Calculated properties

Q: What does r²SCAN give for N bound to the W vacancy in trigonal tungsten hemicarbide (P-31m) (5 W and 2 C around the nitrogen atom) (remark: not checked against measurements; the lowest interstitial has a host atom off its site, which may take a high barrier to reach; in the undisturbed crystal it would dissolve less, bind to vacancies more strongly and perhaps move faster)?
A: The binding energy of interstitial N to the vacancy (positive if they attract, without zero-point energy) is 0.97 eV and the binding energy of interstitial N to the vacancy (positive if they attract, with zero-point energy) is 0.96 eV.

Q: What does r²SCAN give for N trapped at a vacancy of Al in Ni2Al3 (P-3m1) (the lowest of the inequivalent Al sites, N next to 4 Al, one Ni atom moved from its own site to a site of Al) (remark: not checked against measurements; the lowest interstitial has a host atom off its site, which may take a high barrier to reach; in the undisturbed crystal it would dissolve less, bind to vacancies more strongly and perhaps move faster; includes the vacancy's move to another kind of site)?
A: The binding energy of interstitial N to the vacancy (positive if they attract, without zero-point energy) is 0.89 eV and the binding energy of interstitial N to the vacancy (positive if they attract, with zero-point energy) is 0.89 eV.

Task: estimate the RPBE on rescaled r2SCAN geometries result for N bound to the Ti vacancy in cubic RuTi (Pm-3m) (N with 1 Ru and 4 Ti neighbors, one Ru having left its site to become an antisite on the Ti sublattice) (remark: not checked against measurements).
Answer: binding energy of interstitial N to the vacancy (positive if they attract, without zero-point energy) 0.35 eV and binding energy of interstitial N to the vacancy (positive if they attract, with zero-point energy from r2SCAN) 0.35 eV